Calculated properties

Within r2SCAN, cubic YPo(001) (space group No. 225) (d_slab = 12.5 Å) is found to have a work function φ of 3.27 eV.